Computed values

## SnPb2SeTe2 in P-3m1, (11-20) surface, 8.9 Å film
GGA-PBEsol results
γ_surf: 0.34 J/m²

## In2GaAlO6 in R-3, (11-20) surface, 5.3 Å film
GGA-PBE results
remark: doubtful: it includes the strain energy of another functional's geometry
γ_surf: 0.71 J/m²

## CoCu intermetallic in P6̄m2, hexagonal, (112̄0) surface plane, 4.9 Å slab
PET-OMat-S (machine-learned potential) results
γ_surf: 1.95 J/m²

## SnS in Pnma, (010) surface, 8.0 Å film
MACE-MPA-0 (machine-learned potential) results
γ_surf: 0.31 J/m²

## Zr2Pt2GeSi in R3m, (11-20) surface, 4.4 Å film
GGA-PBE results
γ_surf: 1.77 J/m²

## indium vanadium oxide InVO₃ in Pnma, orthorhombic, (001) surface plane, 7.8 Å slab
GGA-PBEsol results
γ_surf: 0.97 J/m²

## AlBN₂ (112̄0) in P3m1, trigonal, 4.3 Å slab
PET-OMAD-S (machine-learned potential) results
γ_surf: 1.49 J/m²

## tungsten titanium vanadium oxide W₂TiVO₈ in Cmmm, orthorhombic, (010) surface plane, 6.9 Å slab
MACE-MPA-0 (machine-learned potential) results
γ_surf: 0.57 J/m²